At the DD-PBE0 on HSE06 geometries level, O on N's site next to Zr on Al's site in wurtzite AlN in P63mc (charge +1, spin 1/2, about Cs symmetry, nucleus: Al with 4 N at 1.86 to 1.90 Å, 3.19 Å from the atom with the most spin, mean of 2 alike) shows a quadrupole coupling constant CQ(²⁷Al) of -2.75 MHz and a Voronoi atomic spin population ρ of 0.006 electrons.